1. alpha-quartz GeO2 in P3121, B on Ge's site, charge +1, spin 1, about C1 symmetry, nucleus: O with 1 B at 1.48 Å and 1 Ge at 1.83 Å, 2.4 Å from the atom with the most spin: PBEsol on HSE06 geometries (remark: a lower, rearranged state exists) ¹⁷O hyperfine coupling (A$_{xx}$ + A$_{yy}$ + A$_{zz}$)/3 -6.28 MHz, ¹⁷O axial hyperfine parameter b with A∥ = a + 2b -33.5 MHz, electric quadrupole interaction constant eQV_zz/h of O-17 6.70 MHz, Voronoi spin population of the atom 0.450 electrons
2. the gas-phase dissociative ionization e⁻ + TaBr5 → TaBr4 + Br⁺ + 2 e⁻: r²SCAN-D4//ωB97X-D3(BJ) (remark: not checked against measurements) minimum energy thermochemically required for the reaction at 0 K 14.81 eV
3. pristine molybdenum (110) substrate, O atom (in C5H13O2Si; bonded to C and Si) of reacted Si(nPr)(OMe)3 (split into C5H13O2Si (on Mo) and CH3O (on Mo)), adsorbate coverage of 0.65 per nm²: RPBE ΔSCF on r²SCAN+rVV10 geometries (remark: not checked against measurements; other products may be lower) core-level O 1s binding-energy shift (relative to O bonded to C and Si in gaseous Si(nPr)(OMe)3, after adding the adsorbate-free surface's work function) -1.03 eV
4. non-crystalline HfO$_{2}$ with 6.7 surface OH groups per square nanometer, reaction O-[C3H9Si]* + Hf(NMe2)4 → O-Hf(NMe2)3* + [C3H9Si]NMe2 (Hf(NMe2)4 = tetrakis(dimethylamido)hafnium) at a full inhibitor layer of (dimethylamino)trimethylsilane (bound by SiMe3(NMe2) + H* → SiC3H9* + C2H7N; 2.5 per nm²), 1.19 nm² supercell: r²SCAN+rVV10 (remark: not checked against measurements; one patch of a glass that a learned potential made; other bonds change too) final-state energy with products adsorbed, relative to reactants at infinite separation -0.26 eV, reaction energy including product desorption, relative to the separated reactants -0.14 eV
5. amorphous In$_{2}$O$_{3}$, O atom (bonded to 4 In; 3.70 Å from the defect) at interstitial H (charge +1; as a hydroxyl; nearest metals In at 2.6 Å, In at 2.6 Å, In at 2.9 Å, In at 3.0 Å and In at 3.2 Å): DFT-r2SCAN (remark: not checked against measurements; a learned potential made the glass; without the cell's charged background, about 0.2 eV higher per unit of positive charge; with the core hole its sign may differ) O 1s binding energy shift in the initial-state approximation, relative to the O mean in the pristine film 0.40 eV, defect-induced initial-state shift in the O 1s binding energy of the same atom 0.15 eV
6. Mo at the Σ11 (113)[1$\bar{1}$0] symmetric tilt grain boundary of fcc Cu, 1 solute atom per 0.85 nm²: RPBE (remark: only its sign in r2SCAN was checked against measurements) ΔW$_{sep}$ per solute atom (Rice-Wang), as-cleaved solute site, negative for embrittlement 0.93 eV
7. the reaction CHNH2* → CHNH* + H* on Pt(111): rev-vdW-DF2 (remark: not checked against measurements) reaction energy E$_{rxn}$, non-interacting separate adsorbates 0.17 eV
8. amorphous InGaZnO_x (In/Ga/Zn molar ratio 1/1/2), O atom (bonded to 4 Zn; 2.56 Å from the defect) at an O vacancy holding one H (charge +1; as H on metal; the missing O was bonded to 1 In, 1 Ga and 2 Zn; nearest metals Zn at 1.6 Å, In at 2.0 Å, Ga at 2.5 Å, Zn at 3.1 Å and Zn at 3.3 Å): LAK on r²SCAN geometries (remark: such values missed their lab check; a learned potential made the glass; includes a lasting rearrangement of the glass) oxygen-17 quadrupolar coupling C_Q -1.82 MHz
9. a-HfSiO$_{4}$, reaction Si-O + H2O → Si-OH + H-O of one molecule with one Si-O bond, attack on Si with 4 O ligands, at one bond of length 1.59 Å selected for a low TS, leaving O attached to 1 Si and 1 Hf at 117° relative to the bond: transition-state theory on r²SCAN+rVV10 (remark: not checked against measurements; a learned potential made the glass; other bonds change too; the search is unsure in glasses with a metal; includes the molecule's move from another atom, where it may react more easily; the attacked bond doesn't fully break; no tunnelling or back reaction) log10 of the first-order rate constant in s⁻¹ at 400 °C for a molecule adjacent to the bond 2.7, log10 of the first-order rate constant in s⁻¹ at 900 °C for a molecule adjacent to the bond 7.1
10. dehydrated a-SiO$_{2}$ (1.4 free OH nm⁻², strained and exposed Si), reaction GeCl4 → GeCl3* + Cl* (opening one of the surface's Si-O bonds), surface cell area 1.45 nm², p = 10 Pa: transition-state theory on HSE06-D3(BJ)//r²SCAN+rVV10 (remark: r2SCAN+rVV10 missed its lab check on sticking probabilities; one patch of a glass that a learned potential made; the product can fall back, so it assumes a further step that takes 1 s; the slab has a lower form; with estimated vibrations) log10 of the net turnover frequency in s⁻¹ at 150 °C, neglecting competing reactions -1.0, log10 of the net turnover frequency in s⁻¹ at 250 °C, neglecting competing reactions -3.2, log10 of the net turnover frequency in s⁻¹ at 350 °C, neglecting competing reactions -4.8, log10 of the net turnover frequency in s⁻¹ at 450 °C, neglecting competing reactions -5.9
11. isolated neutral Li–Re diatomic system, energy: CM frame, scattering: classical, potential: repulsive part, state: lowest found: scalar-relativistic ωB97M-V (remark: not checked against measurements) σ$_{MT}$(E = 100 eV) 2.09 Å², σ$_{MT}$(E = 300 eV) 1.14 Å², σ$_{MT}$(E = 1000 eV) 0.520 Å², σ$_{MT}$(E = 3000 eV) 0.220 Å²
12. supported Sb_4 cluster on bare TiN(100), unreacted adsorbed state: DFT-PBEsol (remark: the same calculation in r2SCAN+rVV10 missed its lab check) energy of the heaped or upright form less the flat-lying form 0.44 eV
13. Ca-substituted m-phase Hf$_{0.5}$Zr$_{0.5}$O$_{2}$ (P21/c) with a Ca cation fraction of 6.25% and a compensating O-vacancy fraction of 3.12%, 0% biaxial strain relative to the polar phase's (111) plane, lowest-energy orientation for this phase, one Hf$_{15}$Zr$_{15}$Ca$_{2}$O$_{62}$ SQS cell: r²SCAN+rVV10 (remark: the monoclinic phase is strongly distorted) effective coordination number (ECN) of Ca 5.8, mean bond distance of Ca to its bonded neighbours 2.303 Å, effective coordination number (ECN) of Hf 6.1, mean bond distance of Hf to its bonded neighbours 2.110 Å, effective coordination number (ECN) of Zr 6.1, mean bond distance of Zr to its bonded neighbours 2.128 Å
14. amorphous ternary oxide containing gallium and zinc in a mole ratio of 1 to 2, Zn atom (bonded to 4 O; 3.67 Å from the defect) at an O vacancy holding two H (charge +2; as one H on metal and a hydroxyl; the missing O was bonded to 2 Ga and 1 Zn; nearest metals Ga at 1.8 Å, Ga at 1.9 Å, Zn at 2.3 Å, Zn at 2.7 Å and Zn at 3.6 Å): LAK on r²SCAN geometries (remark: such values missed their lab check; a learned potential made the glass) ⁶⁷Zn NMR quadrupolar coupling parameter C_Q -24.4 MHz
15. RuSi in Pm$\bar{3}$m, No. 221, F hopping between interstitial positions: PBEsol + harmonic transition-state theory on rescaled r²SCAN geometries and vibrations (remark: not checked against measurements; most of the impurity would be trapped at vacancies, so a measured diffusivity would be lower) base-10 logarithm of the diffusivity D (m²/s) at 100 °C -13.3, base-10 logarithm of the diffusivity D (m²/s) at 400 °C -10.3, base-10 logarithm of the diffusivity D (m²/s) at 800 °C -9.0, apparent activation energy of the diffusion coefficient at 400 °C 0.49 eV, log₁₀[D₀/(m² s⁻¹)] at 400 °C -6.7
16. clean (0001) surface of ruthenium, reaction [C3H7O]* + Hf(NMe2)4 → NMe2* + [C3H7O]Hf(NMe2)3 (Hf(NMe2)4 = tetrakis(dimethylamido)hafnium) at a full inhibitor layer of isopropanol (bound by iPrOH → C3H7O* + ½ H2; 3.8 per nm²), surface cell area 1.57 nm², p = 10 Pa: transition-state theory on rev-vdW-DF2//r²SCAN+rVV10 (remark: not checked against measurements; from a constrained structure, not a true saddle; the separated products may be too high; the top may be a constrained point on the way into the layer; with estimated vibrations) log10 of the net turnover frequency in s⁻¹ at 150 °C, neglecting competing reactions -17.3, log10 of the net turnover frequency in s⁻¹ at 250 °C, neglecting competing reactions -15.3, log10 of the net turnover frequency in s⁻¹ at 350 °C, neglecting competing reactions -13.9
17. nitrogen incorporated in place of oxygen in the amorphous Ga$_{2}$O$_{3}$ network, site: O, original bonds: O–Ga 1.81 Å, O–Ga 1.87 Å, O–Ga 1.92 Å: HISS (remark: a learned potential made the glass; not checked against measurements, and a related check on crystals missed; a single hole may be bound too weakly; one site in one model) effective two-electron correlation energy (U_eff) 0.24 eV
18. Co$_{2}$Ga$_{7}$Mg$_{3}$ in C2/c, No. 15, r2SCAN-relaxed structure, a < c < b: r²SCAN + SOC + Boltzmann transport with a constant mean free path (remark: the same calculation in r2SCAN missed its lab check; so anisotropic that a polycrystal's value can lie far from the mean) direction-averaged ordinary low-field Hall coefficient R$_{H}$ at 295 K (negative for electrons) 1.07 ×10⁻¹⁰ m³/C
19. 1T-HfS$_{2}$, P at the S position: DFT-HSE06 (remark: this charge state isn't settled) d$_{min}$(P–S), q = +3 2.13 Å, Δr(P) from the lattice site, q = +3 1.69 Å, d$_{min}$(P–Hf), q = 0 2.58 Å, Δr(P) from the lattice site, q = 0 0.05 Å, d$_{min}$(P–Hf), q = -1 2.50 Å, Δr(P) from the lattice site, q = -1 0.11 Å
20. gas-phase reaction Ti(N(CH3)2)4 → Ti(N(CH3)2)3 + N(CH3)2: optB88-vdW//PBE0-D3(BJ) (remark: not checked against measurements) molar enthalpy of reaction at 298 K 341.2 kJ mol⁻¹
21. amorphous InGaZnO_x (In/Ga/Zn molar ratio 5/1/3), O atom (bonded to 2 In and 1 Ga; to 2 In, 1 Ga and 1 Zn without the defect; 1.57 Å from the defect) at interstitial H (charge +1; as a hydroxyl; nearest metals Zn at 2.2 Å, Ga at 2.5 Å, In at 2.7 Å, In at 2.7 Å and In at 2.7 Å): DFT-r2SCAN (remark: such values missed their lab check; a learned potential made the glass; the structure isn't a minimum in HSE06) oxygen-17 quadrupolar coupling C_Q 3.64 MHz, asymmetry η$_{Q}$ of the quadrupole coupling tensor 0.27
22. barium-doped HfO$_{2}$ in the polar Pca2_1 phase, Ba on 6.25% of cation sites with compensating V_O on 3.12% of O sites, Hf$_{30}$Ba$_{2}$O$_{62}$ SQS (one configuration), (001) film, in-plane strain +2% biaxial, single domain, long axis labelled 1, polarization axis labelled 3 with its sense taken from the fluorite parent: DFT (LDA) (remark: not checked against measurements) elastic constant C$_{44}$ 85 GPa, elastic constant C$_{55}$ 71 GPa, elastic constant C$_{66}$ 94 GPa
23. bare Si(100) p(2×2) surface with tilted dimers, Br atom (bonded to Si of the surface) of reacted HBr (split into Br (on Si) and H (on Si)), adsorbate coverage of 0.85 per nm²: PBEsol ΔSCF on r²SCAN+rVV10 geometries (remark: its lab check passed, but had no case like this; other products may be lower) Br 3d5/2 binding energy (referenced to the vacuum level of the adsorbate-free surface, calibrated to one measured line) 74.14 eV
24. O-deficient t-Hf$_{0.5}$Zr$_{0.5}$O$_{2}$ (P42/nmc) with 1.56% of O sites vacant and uncompensated, -2% biaxial strain relative to the polar phase's (001) plane, lowest-energy orientation for this phase, one Hf$_{16}$Zr$_{16}$O$_{63}$ SQS cell: r²SCAN+rVV10 (remark: this method missed its lab check) relative energy with respect to the ferroelectric Pca2_1 film 42.6 meV per formula unit